Simulation summary

At the rVV10 level, a free-standing 2D crystal of CdI2-type iron diiodide (3-layer) shows a work function Φ of 5.2 eV.

At the r2SCAN meta-GGA level, Cu2LaSi2 (100) (I4/mmm, #139) (8.2 Å thick film) shows a work function Φ of 3.9 eV.

At the GGA-PBEsol level, Sn5Li2 (100) (P4/mbm, #127) (10.2 Å thick film) shows a work function Φ of 3.9 eV.

At the GGA-PBEsol level, NiRuSi2 (001) (P2_1, #4) (9.1 Å thick film) shows a work function Φ of 4.5 eV.

According to rev-vdW-DF2, 1T-palladium ditelluride (10-10) (14.2 Å thick film) has a work function Φ of 5.0 eV.

According to GGA-PBE, the (11-20) surface of NiSnAs2 (R3m) (6.0 Å film) has a work function Φ of 4.4 eV.

According to DFT-LDA, ordered Hf0.5Ti0.5Si (010) (Pmc2_1, #26) (10.3 Å thick film) has a work function Φ of 4.2 eV.

According to GGA-PBE, ordered Mg0.5Zn0.5O (100) (Cmmm, #65) (7.9 Å thick film) has a work function Φ of 5.9 eV.